{"formula": "reaction MnBr(CO)5⁺(g) → MnBr(CO)4(g) + CO⁺(g)", "xc": "ωB97M-V//ωB97X-D3(BJ)", "remark": "not checked against measurements; the double hybrid and the other functionals disagree; a ground state's spin is unsure", "dissociation energy at 0 K [eV]": 7.10}
{"formula": "ZnO (space group P63mc) doped with 2.6×10²¹ cm⁻³ Zr (6.25% of the Zn sublattice)", "case": "periodic array of neutral dopants, at the undoped r2SCAN lattice, no spin-orbit coupling", "xc": "TASK on r2SCAN geometries", "remark": "not checked against measurements", "number of free electrons per dopant": 2}
{"formula": "m-HfO2", "case": "(V_O–La_Hf) defect complex, on the O site with 3 Hf neighbours at a mean 2.08 Å, net spin 1 μB at charge +2 and 0 μB at charge +1", "xc": "HSE06", "remark": "the host also self-traps holes; such energies were too low in their lab check", "vertical photoionization energy (hole release from charge +2) [eV]": 1.64}
{"formula": "thermal ALD of CuAl2 on Al-terminated θ-CuAl2(001) from [Cu(Me-amd)]2, then Al(N(CH3)2)3, then H2", "case": "doses: 10 Pa for 2 s then 100 Pa for 10 s then 100 Pa for 10 s, with 5 s purges, Me-amd: N,N'-dimethylacetamidinate", "xc": "a mean-field microkinetic model on r2SCAN+rVV10//rev-vdW-DF2 (worse than guessing on published processes)", "remark": "this model missed its lab check; growth from the precursor alone may be false; the precursor already loosens a ligand as it lands; the model has no sink for the precursor's carbon, so any that stays limits growth; saturation is unsure, as dense layers rebuild the surface; no growth of CuAl2, with solid C favoured; that may be false, as this functional puts deposition too far uphill", "net Al growth per cycle (100 °C) [atoms/nm²]": 0.00, "net Cu growth per cycle (100 °C) [atoms/nm²]": 0.00}
{"formula": "oxygen vacancy in amorphous indium–gallium–zinc oxide (In:Ga:Zn atomic ratio 1:3:6)", "case": "mean over sites, Fermi level at the conduction band minimum, against ½O2", "xc": "r²SCAN", "remark": "a learned potential made the glass; not checked against measurements", "formation energy (charge +2) [eV]": 3.55}
{"formula": "amorphous InGaZnO4 (cooled at 270 K/ps)", "case": "O atom (bonded to 2 In and 1 Ga; 3.37 Å from the defect) at interstitial H (charge -1; as a hydroxyl; nearest metals Ga at 2.3 Å, Ga at 2.6 Å, In at 2.9 Å, Ga at 2.9 Å and Zn at 3.0 Å)", "xc": "HSE06 on r2SCAN geometries", "remark": "such values missed their lab check; a learned potential made the glass; metals trap two of the electrons, and in HSE06 such forms are almost never as stable as charge +1; includes a lasting rearrangement of the glass", "quadrupole coupling C_Q of ¹⁷O [MHz]": 3.80}
{"formula": "3C-SiC", "sg": "F-43m", "case": "Hf_Si defect, neutral, 1e20 defects/cm³", "xc": "HSE06 (partly with r2SCAN force constants) + T-matrix and Boltzmann transport", "remark": "the same calculation in r2SCAN missed its lab check; from a small supercell, whose images affect the defect strongly", "reduction of the lattice thermal conductivity at 300 K [%]": 68, "added thermal resistivity at 300 K [m K/kW]": 3.9}
{"formula": "the 180° domain wall on (21-30) in wurtzite ZnO", "case": "an IDB* with a kink every 2½ cells, whose step moves those kinks, at -4% biaxial strain across the polar axis", "xc": "r2SCAN+rVV10", "mean bond length of Zn (inside a domain) [Å]": 1.943, "mean bond length of Zn (at the wall) [Å]": 1.937, "mean bond length of Zn (at the moving wall's transition state) [Å]": 1.934}